First-principles data

With RPBE on r2SCAN geometries, we obtain for W diffusion by exchange with a vacancy in gold in Fm$\bar{3}$m (on Au's site, paired with a vacancy of Au) (remark: the same calculation in r2SCAN missed its lab check on differences between solutes) an E$_a$ for diffusion, equilibrium c$_v$ of 1.70 eV and an activation energy of diffusion at a fixed vacancy concentration of 1.41 eV.
Calculations on an O atom (bonded to 1 In and 2 Ga; 2.72 Å from the defect) at an O vacancy (charge 0; the missing O was bonded to 1 In and 2 Ga; nearest metals Ga at 1.6 Å, Ga at 2.1 Å, In at 2.2 Å, Ga at 3.0 Å and Ga at 3.3 Å) in amorphous ternary oxide containing indium and gallium in a mole ratio of 1 to 5 with LAK on r2SCAN geometries (remark: such values missed their lab check; a learned potential made the glass) yield a C_Q(¹⁷O) of -4.32 MHz.
Calculations on an N atom (bonded to 2 C and Zr, and to Zr of the surface; one of 2 alike) of intact adsorbed Zr(NEtMe)4 on bare monoclinic ZrO2(-111) (coverage 0.75 per nm²) with r2SCAN+rVV10 yield a minimum bond distance r$_{min}$(N–C) of 1.46 angstrom, a longest N–C bond of 1.47 angstrom, a d(N–Zr) of 2.27 angstrom, a d(N–Zr_surf) of 2.33 angstrom and a perpendicular height above the outermost heavy atom of the adsorbate-free substrate of 1.4 angstrom.
With r2SCAN ΔSCF on r2SCAN+rVV10 geometries, we obtain for a Cl atom (bonded to Si; accepting an H bond from O) of intact adsorbed SiH2Cl2 on (0001)-oriented wurtzite-phase ZnO, surface-hydroxylated to 5.6 bridging OH groups/nm² (coverage 0.92 per nm²) (remark: not checked against measurements; the slab has an unscreened polarization field; at best metastable, as a reacted form is lower; a bond of the surface opens) a Cl 2p3/2 core-level shift (CLS) from the line of Cl bound to Si in gas-phase SiH$_2$Cl$_2$ of -4.96 eV, an initial-state contribution to the chlorine 2p3/2 chemical shift from chlorine bonded to silicon in SiH$_2$Cl$_2$ vapour of -3.37 eV and a final-state contribution to the Cl 2p3/2 core-level shift relative to Cl bonded to Si in gas-phase SiH$_2$Cl$_2$ of -1.59 eV.
Calculations on an O atom (bonded to 3 Ga; 3.15 Å from the defect) (the higher in shift of 2 such) at an O vacancy holding two H (charge +2; as one H on metal and a hydroxyl; the missing O was bonded to 3 Ga; nearest metals Ga at 1.7 Å, Ga at 2.1 Å, Ga at 2.9 Å, Ga at 3.3 Å and Ga at 3.4 Å) in Ga$_2$O$_3$ in the amorphous phase with r2SCAN (remark: not checked against measurements; a learned potential made the glass; without the cell's charged background, about 0.2 eV higher per unit of positive charge; with the core hole its sign may differ) yield an initial-state O 1s binding energy relative to the average for oxygen in the defect-free film of 0.24 eV and an initial-state O 1s core-level binding energy shift relative to the same atom in the defect-free structure of 0.23 eV.
Calculations on an In atom (bonded to 6 O; 3.10 Å from the defect) at interstitial H (charge -1; as a hydroxyl; nearest metals Ga at 2.3 Å, Ga at 2.4 Å, In at 2.8 Å, In at 3.0 Å and In at 3.1 Å) in amorphous ternary oxide containing indium and gallium in a mole ratio of 3 to 1 with LAK on r2SCAN geometries (remark: such values missed their lab check, which had only other elements; a learned potential made the glass; it may ionize in a larger cell; metals trap two of the electrons, and in HSE06 such forms are almost never as stable as charge +1) yield a ¹¹⁵In NMR quadrupolar coupling parameter C_Q of 93 MHz.
With r2SCAN-D4/SMD//B3LYP-D4, we obtain for the hydrolysis of a silicon nitride cage cluster (Si$_4$(NH)$_6$, SiH-NH at the reacting corner, H at the others) at that corner's Si–N bond in water with assistance from H$_3$PO$_4$ (3 further explicit waters, etchant at 1 mol/L, associative path) (remark: this method missed its lab check; the change with temperature is unreliable; rough, as its top isn't a saddle; ωB97M-V's Si-N barriers are far below those from measured etch rates) a decadic logarithm of the Eyring–Polanyi rate per bond in s⁻¹ at 80 °C with etchant at 1 mol dm⁻³ of 10.7 and a decadic logarithm of the Eyring–Polanyi rate per bond in s⁻¹ at 160 °C with etchant at 1 mol dm⁻³ of 9.4.
Calculations on an In atom (bonded to 5 O; to 6 O without the defect; 3.23 Å from the defect) at interstitial H (charge +1; as a hydroxyl; nearest metals In at 2.6 Å, In at 2.7 Å, In at 2.8 Å, Zn at 3.0 Å and In at 3.1 Å) in amorphous ternary oxide containing indium and zinc in a mole ratio of 1 to 1 with HSE06 on r2SCAN geometries (remark: such values missed their lab check, which had only other elements; a learned potential made the glass) yield a ¹¹⁵In NMR quadrupolar coupling parameter C_Q of -389 MHz.
With r2SCAN on HSE06 geometries, we obtain for a defect pair of S substituting for O and C substituting for Si in α-quartz silicon dioxide (charge -1, spin 1/2, about C1 symmetry, nucleus: S with 1 Si at 1.97 Å, part of the defect, 3.05 Å from the atom with the most spin) (remark: a lower, rearranged state exists; the isotropic part lacks core polarization) an isotropic ³³S hyperfine constant of 8.70 MHz and an anisotropic ³³S hyperfine parameter b (A∥ = a + 2b) of 0.54 MHz.
With r2SCAN ΔSCF, we obtain for a Zn atom (with a share of the trapped electrons; neighbours O at 2.01, 2.02 and 2.26 Å; nearest metal Zn at 2.84 Å; 1.58 Å from the defect) at an O vacancy with one H 2.3 Å away (charge -1; as H on metal; the missing O was bonded to 2 In and 2 Zn; the metals nearest to the vacant site are Zn at 1.6 Å, In at 1.8 Å, Zn at 1.9 Å, In at 2.3 Å and Ga at 3.4 Å) in a-InGaZnO$_4$ obtained at a quenching rate of 270 K ps⁻¹ (remark: not checked against measurements; a learned potential made the glass; it may ionize in a larger cell; metals trap two of the electrons, and in HSE06 such forms are almost never as stable as charge +1; without the cell's charged background, about 0.2 eV higher per unit of positive charge) a ΔE$_B$(Zn 2p) with respect to the pristine-film Zn average of 0.03 eV.
Calculations on Al(iPr-amd)(C$_2$H$_5$)$_2$ adsorbed on Al-terminated Ni$_2$Al$_3$(10$\bar{1}$1) (iPr-amd: N,N'-diisopropylacetamidinate) with detailed balance with unit sticking on rev-vdW-DF2 (remark: this method missed its lab check on binding energies; some starts fell apart, so it may be short-lived) yield a log₁₀ of the desorption rate coefficient in s⁻¹ at 200 °C of 4.2, a log₁₀ of the desorption rate coefficient in s⁻¹ at 300 °C of 7.4 and a log₁₀ of the desorption rate coefficient in s⁻¹ at 400 °C of 9.7.
Calculations on an ordered substitutional alloy with Te occupying 1/16 of the Cu sites in copper in Fm$\bar{3}$m (neutral Cu15Te cell of symmetry Im-3m, in tension along [110], other stresses relaxed) with PBEsol yield a true tensile stress at 10% strain of 3.60 GPa.